Calculated properties

Calculations on scheelite HfGeO4 with r2SCAN+rVV10 yield a computed Eg of 5.0 eV.

With r2SCAN meta-GGA, we obtain for HgSi2O4 (Imma, no. 74) a magnetization M of 0.0 μ_B/atom.

Calculations on ilmenite BiNaO3 (R-3, no. 148) with HSE06 hybrid DFT yield a computed smallest direct band-gap energy Eg,dir of 2.73 eV.

Calculations on CuYTe2 (P6_3mc, no. 186) (temperature: 300, doping: 20) with r2SCAN's bands with HSE06's correction to the gap (with spin-orbit coupling) yield a computed band gap (+) or band overlap (−) with spin–orbit coupling of 0.89 eV.

Calculations on Cs2LiGaF6 (Fm-3m) with HSE06 hybrid DFT yield a computed smallest direct band-gap energy Eg,dir of 8.47 eV.

Calculations on LuNa3I6 (C2, no. 5) with HSE06 hybrid DFT yield a computed Eg of 4.5 eV.

With DFT (PBE), we obtain for BeCuLi (Imma, no. 74) a volume per atom of 12 Å3/atom.

Calculations on IrAs (P212121) (no spin) with r2SCAN meta-GGA yield a volumetric mass density of 13.77 g/cm³, an energy of cohesion of 5.19 eV per atom and a D(EF) of 0.359 per eV per atom.

With r2SCAN meta-GGA, we obtain for PbSr2Si2 (Cmmm, no. 65) a spectral width of the hyperbolic region of 0.00 eV, a chroma C* of 5, a lightness in CIE L*a*b* colour space of 68, an a* value of 0.00, a b* color value (+ yellow, − blue) of -5 and a minimum principal-axis plasma energy ħω_p,min of 3.56 eV.

Calculations on Li2Cd3SiSb4 (I-42m) with r2SCAN meta-GGA yield a computed Kane parameter Ep for the transition across the lowest direct bandgap of 11.51 eV and a computed absorption onset offset E_onset − Eg of 0.13 eV.

With r2SCAN meta-GGA, we obtain for RbAs4O6Br (P6/mmm, no. 191) an Eg^dir (r2SCAN starting bands) of 3.90 eV.

With DD-r2SCANH with spin-orbit coupling, we obtain for Al2HgO4 (Fd-3m, no. 227) a computed Eg of 3.8 eV.

With r2SCAN meta-GGA, we obtain for TaMo4 (I4/mmm) a magnetization M of 0.0 μ_B/atom.

With strained cells' levels (r2SCAN, without spin-orbit coupling), we obtain for MgAl2Se4 (R-3m) a deformation potential E_def of the valence band of 2.2 eV.

With r2SCAN meta-GGA, we obtain for BaCu2SnSe4 (I222) an enthalpy of formation of -0.8 eV per atom.

Calculations on rocksalt-derived NbMg2N3 (C2/m, no. 12) with HSE06 hybrid DFT yield a computed Eg of 1.8 eV.

With r2SCAN+rVV10, we obtain for Ti3Te (Pm-3n, no. 223) an enthalpy of formation of -0.4 eV per atom.

Calculations on AlAgSe2 (P-4m2, no. 115) with r2SCAN, with polar phonons by Feynman's polaron yield an electron large-polaron effective mass of 0.173 m₀ and a m_pol* (large hole polaron) of 1.139 m₀.

With Boltzmann equation in PET-MAD, on a structure that the potential relaxed and DFT didn't, we obtain for Cs2BaP6 (P6/mmm) (temperature: 300) a coherence (tunnelling) conductivity normalised to total κL at 300 K (BTE, MLIP force constants) of 10 %, a 4-phonon scattering normalised by total scattering for heat-transporting modes at 300 K (phonon Boltzmann equation, MLFF) of 28 % and a Λ50 at 300 K (phonon BTE, MLIP) of 9.5 nm.

Calculations on Bi2Cl (C2/m, no. 12) with r2SCAN+D4 yield a volume per atom of 34 Å3/atom.

Calculations on GeCl2 (Pnma) with rev-vdW-DF2 yield a volume per atom of 25 Å3/atom.

With r2SCAN+rVV10, we obtain for Sc2PbBr4Cl4 (C2/m, no. 12) a static εr of 11.

With Boltzmann equation in r2SCAN, we obtain for PtPbO3 (Cmcm, no. 63) (temperature: 300) an average lattice thermal conductivity at 300 K from the Boltzmann transport equation with r2SCAN of 16.50 W/m-K.

Calculations on Pt3TiSc2 (Immm, no. 71) with r2SCAN meta-GGA yield a spectral width of the hyperbolic region of 0.00 eV, a chroma C* of 8, a lightness in CIE L*a*b* colour space of 78, an a* value of -5, a b* color value (+ yellow, − blue) of 6 and a minimum principal-axis plasma energy ħω_p,min of 1.97 eV.